When a (010) film of Sc6Zn5Sn (about 7 Å thick ({110} on the underlying cubic axes), with Mg for the outermost Sc) is calculated with r2SCAN meta-GGA, the electron work function is 4.04 eV.
When the (100) surface of Au3Ge2 (P-1) (14.7 Å film) is calculated with r2SCAN meta-GGA, the electron work function is 4.77 eV.
When the Al1 F6 K2 (10-10) surface (P-3m1, #164) (9.7 Å thick film) is calculated with SG4, the electron work function is 7.15 eV.
We ran optB88-vdW on a slab cut parallel to the (10-10) plane of Ir2 Mg1 Sn2 (roughly 12 angstroms thick, using the ordered phase's crystallographic axes, outermost iridium atoms replaced by platinum) and found that its electron work function is 4.79 eV.
We ran HSE06+D3(BJ) on a nanosheet of Sc1 Se5 (Cmcm, #63) (1-layer-thick film) (remark: doubtful) and found that its electron work function is 5.75 eV.
We ran HSE06 hybrid DFT on a slab cut parallel to the (110) plane of Ir1 Yb1 (thickness ~12 Å, Ag replacing the outermost Ir atoms) and found that its electron work function is 3.22 eV.
When the B1 Co6 Hf2 (111) surface (Fm-3m, #225) (8.6 Å thick film) is calculated with DFT (PBEsol), the electron work function is 4.92 eV.
When the Mg1 Rh4 Zr3 (11-20) surface (R-3m, #166) (6.8 Å thick film) is calculated with r2SCAN meta-GGA, the electron work function is 4.10 eV.
We ran DFT (PBEsol) on the (11-20) surface of NiAuIn2 (P-3m1) (4.2 Å film) and found that its electron work function is 4.32 eV.
When the Au1 Cu5 Sn6 (11-20) surface (R-3, #148) (10.8 Å thick film) is calculated with vdW-DF-cx, the electron work function is 4.29 eV.
When the B3 Ir1 (11-20) surface (P63/mmc, #194) (4.4 Å thick film) is calculated with r2SCAN meta-GGA, the electron work function is 5.32 eV.
We ran r2SCAN meta-GGA on the (101) surface of Ba5Mg4In4 (C2/m) (4.7 Å film) and found that its electron work function is 2.20 eV.
When the (101) surface of Y5PtAu4 (P4/mmm) (3.5 Å film) is calculated with HSE06 hybrid DFT, the electron work function is 3.57 eV.
When the (100) surface of YRu2GeSi (I4mm) (6.2 Å film) is calculated with HSE06 hybrid DFT, the electron work function is 4.41 eV.
We ran HSE06 hybrid DFT on the (110) surface of Nb2Rh3Zn (P4/mmm) (4.1 Å film) and found that its electron work function is 4.26 eV.
We ran DFT (PBEsol) on the Mo3 Nb5 (110) surface (P4/mmm, #123) (9.1 Å thick film) and found that its electron work function is 4.54 eV.
We ran MS-B86bl on the L12 YbAl3 (311) surface (7.6 Å thick film) and found that its electron work function is 3.35 eV.
When the (010) surface of Nb3MoRu2 (Cmmm) (13.4 Å film) is calculated with HISS, the electron work function is 4.55 eV.
We ran HSE06 hybrid DFT on the Rh2 Si1 Ti1 (100) surface (I4/mmm, #139) (5.9 Å thick film) (remark: doubtful) and found that its electron work function is 4.19 eV.
When the Ca2 Ga3 Ni2 (100) surface (C2/m, #12) (13.4 Å thick film) is calculated with r2SCAN meta-GGA, the electron work function is 3.19 eV.
We ran DFT (PBEsol) on the Rh2 Si1 (010) surface (Pnma, #62) (7.8 Å thick film) and found that its electron work function is 4.91 eV.
When the Cr1 Mo4 (110) surface (I4/m, #87) (9.7 Å thick film) is calculated with HISS, the electron work function is 3.95 eV.
We ran r2SCAN meta-GGA on the Ni1 S6 Ti3 (11-20) surface (R-3, #148) (11.5 Å thick film) and found that its electron work function is 5.50 eV.
When the Co1 La2 O6 Rh1 (11-20) surface (R-3, #148) (11.2 Å thick film) is calculated with DFT (PBEsol) (remark: doubtful), the electron work function is 4.84 eV.